First-principles data

Formula	Case	Functional	Mean length of the C-Cu bonds to the surface [Å]	Mean Bader charge of a molecule's largest adsorbed fragment [e]	Change in the cell's dipole moment from the uninhibited surface (positive if its positive end points outward) [e Å]
bare (111) face of copper	inhibitor layer of 3-hexyne (bound by hexyne → C6H9* + ½ H2), 1.48 nm² supercell, coverage of 0.7 molecules/nm²	r2SCAN+rVV10	2.14	-0.51	0.58